HISS run on hafnium zirconate in Pc, substitutional Ge impurity at the Hf site (Ge_Hf), net magnetization 1 μB (q = +1), 0 μB (q = 0) finished: configuration coordinate displacement ΔQ for the +1/0 transition = 3.82 amu^½ Å, maximum atomic displacement between charge states +1 and 0 = 0.29 Å
PBEsol on HSE06 geometries run on wurtzite AlN in P63mc, Y on Al's site next to a vacancy of Al, charge 0, spin 3/2, about Cs symmetry, nucleus: N with 3 Al at 1.87 to 1.89 Å, with the most spin, mean of 2 alike finished: isotropic ¹⁴N hfcc = 7.06 MHz, dipolar hyperfine coupling T of ¹⁴N (A∥ = A_iso + 2T) = 10.4 MHz, ¹⁴N NQCC = 4.49 MHz, ∫(ρ↑ − ρ↓) dV over the atom's Voronoi cell = 0.704 electrons
r2SCAN+rVV10//rev-vdW-DF2 run on reaction SiH3N(CH3)2* → N(CH3)2* + SiH3* on Si-terminated tetragonal WSi2(112) precovered with 4.0 N(CH3)2 per nm², simulation cell of 1.24 nm² in the surface plane (remark: the same calculation in rev-vdW-DF2 missed its lab check on clean surfaces' barriers; only an estimate, as no saddle converged; it binds differently on the clean surface) finished: ΔETS relative to the clean surface (gas-phase reference for both) = 1.86 eV
r2SCAN+rVV10 run on 4H-SiC(0001) with 1 ML of OH atop the surface Si atoms, band of the rock of CH3 bonded to N (the higher in wavenumber of 2 such; 3 modes per cell) at the reacting site after the step O-H* + Hf(NMe2)4 → O-Hf(NMe2)3* + HNMe2, lateral cell size 1.0 nm² (remark: an idealized termination; the product may have lower forms) finished: proportion of the band due to the named motion = 67 %
HSE06 on r2SCAN geometries run on amorphous oxide of In and Ga in the atomic ratio 3:1, O atom (bonded to 3 In and 1 Ga; 3.17 Å from the defect) at an O vacancy (charge +2; the missing O was bonded to 3 In; nearest metals In at 2.5 Å, In at 2.6 Å, In at 2.9 Å, Ga at 3.1 Å and In at 3.2 Å) (remark: such values missed their lab check; a learned potential made the glass; includes a lasting rearrangement of the glass) finished: NQCC C_Q for ¹⁷O = 2.37 MHz
DD-PBE0 on HSE06 geometries run on gallium monophosphide, substitutional Si impurity at the Ga site next to a vacancy on the P sublattice (Si_Ga–V_P), charge +1, spin 1/2, about Cs symmetry, nucleus: Ga with 4 P at 2.35 to 2.39 Å, 3.9 Å from the atom with the most spin (remark: this charge is never the stable one) finished: ∫(ρ↑ − ρ↓) dV over the atom's Voronoi cell = 0.020 electrons
r2SCAN+rVV10 run on clean Ge(001)-2×1, reaction Al(CH3)3(g) → Al(CH3)2* + CH3* (dissociative adsorption; the two halves go to the two atoms of one dimer) at whichever two nearby dimer atoms give the lowest path (bare Ge and bare Ge), 2.56 nm² cell (remark: this method missed its lab check on barriers; no saddle was found) finished: E_act, measured from the start of the reaction coordinate = 0.00 eV
HISS run on O vacancy decorated with 2 F atoms near the amorphous SiO2/amorphous InGaZnO4 interface, z = 0.3 Å into amorphous SiO2, with z = 0 at interface 1 (remark: one site in one model; a nearby site is lower; a lower state of another sort isn't counted; its depth differs with its charge; not checked against measurements) finished: Eb relative to 2 free F atoms (positive if bound), EF at midgap of a-InGaZnO4 = 6.95 eV
rev-vdW-DF2 run on CH3 on the Al/Ir-terminated (110) surface of IrAl at an initial CH2CHCH2 coverage of 2.9 nm⁻², simulation cell of 1.02 nm² in the surface plane finished: shortest C-Ir distance (adsorbate C, surface Ir) = 2.17 Å, d(C–H) in the adsorbate = 1.10 Å
HSE06 on r2SCAN geometries run on Cl-doped CdTe (F-43m, 9.0×10²⁰ cm⁻³, 6.25% of Te sites substituted), periodically arranged neutral impurities, cell dimensions from r2SCAN+rVV10 for the undoped crystal, no spin-orbit interaction (remark: not checked against measurements) finished: free-electron density normalized to the dopant density (n/N_dop) = 1, computed host bandgap before doping = 1.541 eV
r2SCAN ΔSCF on r2SCAN+rVV10 geometries run on clean GaN(10-10) surface, surface Ga atom (bonded to 3 N, and to Cl of the adsorbate; 0.1 Å below the adsorbate-free surface's top heavy atom; one of 2 alike) beside intact adsorbed HfCl4, surface concentration Γ = 1.01 nm⁻² (remark: its lab check passed, but had no case like this; its calibration, in a metal, may not carry over) finished: Ga 2p3/2 BE (vs. E_vac of the adsorbate-free surface, one-point calibration to experiment) = 1122.56 eV
r2SCAN run on gallium monoarsenide, substitutional Be impurity at the Ga site next to a vacancy on the Ga sublattice (Be_Ga–V_Ga), charge -1, Cs symmetry, local vibrational mode: the 2nd highest of 3 (remark: the ground state's spin is unsure; a nearby empty level may soften the modes too much) finished: mode frequency (harmonic) = 466 cm-1, harmonic frequency calculated in the 64-atom host supercell with one k-point = 470 cm-1
HSE06 on r2SCAN geometries run on amorphous oxide of In and Zn in the atomic ratio 2:1, O atom (bonded to 2 In and 1 Zn; 3.50 Å from the defect) at an O vacancy holding one H (charge -1; as H on metal; the missing O was bonded to 3 In; nearest metals In at 1.8 Å, In at 2.1 Å, In at 2.7 Å, In at 3.5 Å and In at 3.6 Å) (remark: such values missed their lab check; a learned potential made the glass; it may ionize in a larger cell; metals trap two of the electrons, and in HSE06 such forms are almost never as stable as charge +1) finished: NQCC C_Q for ¹⁷O = 5.33 MHz
harmonic transition-state theory on RPBE//rev-vdW-DF2 run on (CH3)3CNH2* → CH3C(CH2)(CH3)NH2* + H* on acac-precovered Ru(0001) (2.5 acac/nm²), 1.59 nm² cell, acac: acetylacetonate (remark: any barrier to entering the layer is left out; may be too fast, as any rise to the separated fragments isn't counted) finished: log10 of the unblocked reaction probability per gas-surface encounter at 300 °C (no blocking by the layer) = -16.4
r2SCAN+rVV10//rev-vdW-DF2 run on Al(CH3)2Cl adsorbed on θ-CuAl2(101) (Al/Cu-terminated) (remark: the same calculation in rev-vdW-DF2 missed its lab check) finished: adsorption energy (negative values indicate binding) = -1.48 eV, formation energy relative to Al(s), CH4(g), HCl(g) and H2(g) = -1.26 eV
LC-ωPBE run on C adatom dangling bond above a second-layer C, backed by three Si, near the SiO2/4H-SiC interface on the polar faces, 0.5 Å into the amorphous SiO2 from interface 1, the Si face, (0001), of 4H-SiC against SiO2, total charge 0, reaction: among the atoms of C• + H2O, a step that breaks Si-C and O-H and forms C-H (remark: one path at one site in one model; not checked against measurements) finished: ΔEFS vs. DB⁰ + H2O(g) = -3.37 eV